DFT results

PBEsol on HSE06 geometries run on quartz (silicon dioxide) (space group P3₂21, no. 154), complex of a phosphorus-on-silicon substitution and a boron-on-silicon substitution, charge +1, spin 1/2, about C1 symmetry, nucleus: O with 1 B at 1.46 Å and 1 Si at 1.67 Å, 2.17 Å from the atom with the most spin finished: isotropic ¹⁷O hyperfine coupling a = -26.8 MHz, axial ¹⁷O hyperfine coupling b (A∥ = a + 2b) = -57.2 MHz, quadrupole coupling eQVzz/h of ¹⁷O = 6.48 MHz, net spin on the atom (in its Voronoi cell) = 0.361 electrons
DFT-PBEsol run on tetragonal ditantalum silicide (space group I4/mcm, no. 140), hop of a host Ta atom into an adjacent Ta vacancy, hop length 2.85 Å, hop vector (0.33, -0.33, 0) in units of the lattice vectors a, b, c (remark: not checked against measurements) finished: energy barrier = 1.30 eV
r²SCAN-D4//ωB97M-V run on gas-phase reaction Hf(MeCp)2Me(OMe) + NH3 → Hf(MeCp)2Me(NH2) + MeOH (remark: not checked against measurements; the barrier from the reactants' complex may be much higher) finished: activation enthalpy at 298 K (one step, from separated reactants) = 74.9 kJ/mol
DFT (r2SCAN) run on alpha-gallium(III) nitride, complex of a gallium monovacancy and a boron-on-gallium substitution, charge -3, C1 symmetry, local vibrational mode: the 4th highest of 6 found about its light atoms, mostly of atoms other than the defect's B, in a phonon gap (remark: its lab check passed, but had no case like this; the defect has a further local mode, which wasn't calculated; further local modes may be missing) finished: harmonic wavenumber = 478 cm-1, harmonic wavenumber (¹⁰B in place of ¹¹B at the defect's B) = 478 cm-1
ωB97X-D3(BJ) run on gaseous S2, name: disulfur finished: zero-point energy = 0.048 eV, harmonic wavenumber = 782 cm-1
PBE0-D3(BJ)//ωB97X-D3(BJ) run on electron-impact fragmentation of BH₂Br gas into the cation BHBr⁺ and the atomic anion H⁻ (remark: not checked against measurements) finished: thermochemical threshold energy at 0 K = 11.27 eV
ωB97M-V//ωB97X-D3(BJ) run on dissociative electron ionisation of an isolated SiH₂Br molecule giving neutral SiH₂, Br⁺ and 2 outgoing electrons (remark: not checked against measurements) finished: thermochemical threshold energy at 0 K = 14.55 eV
CCSD(T)//ωB97X-D3(BJ) run on insertion channel of the gas-phase SiF₂ + WF₆ reaction leading to W(SiF₃)F₅ (remark: the same calculation in ωB97M-V missed its lab check on transition metals' reaction enthalpies) finished: reaction enthalpy at 298 K = -109.3 kJ/mol
PBE0-D3(BJ) run on gas-phase reaction SnH3(OSiMe3) → SnH3 + OSiMe3 (remark: not checked against measurements) finished: bond dissociation enthalpy at 298 K = 378.6 kJ/mol, reaction entropy at 298 K and 1 bar = 155 J/(mol K)
DD-PBE0 on HSE06 geometries run on tetragonal STO, complex of a strontium monovacancy and an oxygen monovacancy, charge +1, spin 1/2, on the O site with 4 Sr and 2 Ti at a mean 2.49 Å, about C1 symmetry, nucleus: Sr with 11 O at 2.58 to 2.82 Å, 2.58 Å from the atom with the most spin (remark: this charge is never the stable one; some of the distortion may be the host's own; the isotropic part lacks core polarization) finished: isotropic ⁸⁷Sr hyperfine coupling a = 5.58 MHz, axial ⁸⁷Sr hyperfine coupling b (A∥ = a + 2b) = -0.44 MHz
r²SCAN on r²SCAN+rVV10 geometries run on pristine RuAl(110), F atom (bonded to Al and 2 Ru of the surface) of reacted NF3 (split into N (on Al and Ru) and 3 × F (on Al and Ru)), surface concentration Γ = 1.00 nm⁻² (remark: other products may be lower) finished: Bader charge of F (ground state) = -0.82 e, Bader charge of F (with the core hole, counting its charge) = -0.10 e, adsorbate's gain of Bader electrons with the core hole (which overstates the charge transfer) = 0.32
ωB97M-V//r²SCAN+rVV10 run on amorphous HfO2 with 6.7 OH per nm², dichlorobis(cyclopentadienyl)hafnium adsorbed on a full inhibitor layer of (dimethylamino)trimethylsilane (bound by SiMe3(NMe2) + H* → SiC3H9* + C2H7N; 2.5 per nm²), 1.19 nm² cell (remark: not checked against measurements; one patch of a glass that a learned potential made) finished: molecular adsorption energy (negative if bound) = -0.95 eV
hybrid DFT (HSE06) run on monoclinic zirconium dioxide, cobalt-on-zirconium substitution, total magnetic moment 4 μB for q = +1 and 5 μB for q = 0 (remark: the same atoms are lower as another defect; the spin is unsure; the host also self-traps holes; from an extrapolated curve; such barriers missed their lab check, and real ones can be far lower) finished: classical capture barrier from the configuration-coordinate curves (hole capture at charge 0) = 0.04 eV, Marcus capture barrier (hole capture at charge 0) = 0.05 eV
PBE0-D3(BJ)//ωB97X-D3(BJ) run on gas-phase ion-pair formation e⁻ + SnCp2 → SnCp⁺ + Cp⁻ + e⁻ (remark: not checked against measurements) finished: thermochemical threshold energy at 0 K = 6.12 eV
r²SCAN+rVV10 on rescaled rev-vdW-DF2 geometries run on subsurface N migration toward the (0001) surface of Ru, N adlayer at 10.5 at./nm² (6 at./cell), only the most weakly held atom starting below the surface, from its energetically preferred site within a depth of 2.15 Å to its preferred surface site (remark: not checked against measurements) finished: overall barrier (without zero-point energy) = 1.41 eV
PBEsol + non-self-consistent spin-orbit coupling on rescaled r²SCAN geometries run on cubic elemental silver (space group Fm3̄m, no. 225), suspended (110)-oriented film, 1.16 nm in thickness,, number of atomic layers: 8, T: 300 K, transport axis: [001] (remark: not checked against measurements) finished: ballistic conductance per width (Fermi level shifted by -0.2 eV) = 11.4 G₀/nm, ballistic conductance per width (Fermi level shifted by -0.1 eV) = 11.4 G₀/nm, ballistic conductance per width (Fermi level shifted by +0.1 eV) = 11.2 G₀/nm, ballistic conductance per width (Fermi level shifted by +0.2 eV) = 11.4 G₀/nm
DD-PBE0 run on O vacancy in amorphous In–Ga–Zn–O with a cation ratio In:Ga:Zn of 1:1:4, structure 3, 156 atoms per cell, EF = EC, μ = ½E(O₂) (remark: a learned potential made the glass; not checked against measurements; the highest saddle's energy is only estimated) finished: lowest formation energy plus long-range migration barrier (charge +2) = 4.70 eV
LDA on r²SCAN geometries run on cubic gold (space group Fm3̄m, no. 225), CTB on (111) (remark: not checked against measurements) finished: fault energy = 15.5 mJ/m²
DFT (r2SCAN) run on a-InGaZnO₄, O atom (bonded to 1 In, 1 Ga and 1 Zn; to 1 In, 1 Ga and 2 Zn without the defect; 3.64 Å from the defect) at interstitial H (charge -1; as a hydroxyl; nearest metals Ga at 2.6 Å, Zn at 2.6 Å, Zn at 2.7 Å, In at 3.0 Å and Ga at 3.2 Å) (remark: such values missed their lab check; a learned potential made the glass; it may ionize in a larger cell; metals trap two of the electrons, and in HSE06 such forms are almost never as stable as charge +1; includes a lasting rearrangement of the glass) finished: quadrupole coupling C_Q of ¹⁷O = 4.91 MHz, field-gradient asymmetry η = 0.85
PBEsol ΔSCF on r²SCAN geometries run on amorphous HfO2 between TiN(001) electrodes with 5.2 more O per nm², Hf atom (bonded to 6 O at 1.98 to 2.21 Å; 2.1 Å from the defect's centre; 5.4 Å into the amorphous HfO2 from the electrode's outer plane) at an O vacancy (4.2 Å into the amorphous HfO2 from the electrode's outer plane) in a stack (remark: atoms' shifts narrowly missed their lab check; one small model of the interface; the stack has a lower, rebuilt form; includes a wider rearrangement of the stack; the shift's zero is unsure by a few tenths of an eV; the frozen core made Hf's shifts 21% too large in test molecules) finished: core-level Hf 4f binding-energy shift (relative to the mean line 3 to 5.5 Å from the metal in the amorphous HfO2 without the defect) = -0.12 eV, initial-state part of the Hf 4f shift (relative to the mean line 3 to 5.5 Å from the metal in the amorphous HfO2 without the defect) = -0.21 eV, final-state (screening) part of the Hf 4f shift (relative to the mean line 3 to 5.5 Å from the metal in the amorphous HfO2 without the defect) = 0.09 eV
r²SCAN on HSE06 geometries run on β-gallium(III) oxide, nitrogen-on-oxygen substitution, charge +2, spin 1/2, on the O site with 3 Ga at a mean 1.91 Å, about C1 symmetry, nucleus: N with 1 O at 1.35 Å and 2 Ga at 1.95 to 2.10 Å, part of the defect and with the most spin finished: quadrupole coupling eQVzz/h of ¹⁴N = -5.14 MHz, net spin on the atom (in its Voronoi cell) = 0.683 electrons
rev-vdW-DF2//r²SCAN+rVV10 run on Si₀.₅Ge₀.₅(100)-(2×1) surface, each dimer atom capped by one Cl, etch step (*Si)2(*SiCl)GeCl → the surface without it + GeCl2(g) (GeCl2 leaving, with its neighbour's Cl), Ge site, starting bonds (Å): Cl 2.16, Si 2.40, Si 2.41, Si 2.46, cell 1.22 nm² (remark: not checked against measurements; one random arrangement of the alloy) finished: reaction energy (to the separated products, at the best site found) = 4.16 eV
CCSD(T)//ωB97X-D3(BJ) run on gas-phase electron-impact dissociative ionization e + GeO₂ → GeO⁺ + O + 2e (remark: not checked against measurements; a large triples correction) finished: thermochemical threshold energy at 0 K = 14.04 eV
B2GP-PLYP-D3(BJ)//ωB97X-D3(BJ) run on gaseous ZrCl(NMe2)2, name: chlorobis(dimethylamido)zirconium (remark: not checked against measurements) finished: vertical ionization energy = 5.91 eV, adiabatic ionization energy = 5.86 eV, vertical electron affinity = 0.36 eV, adiabatic electron affinity = 0.41 eV, anion vertical detachment energy = 0.49 eV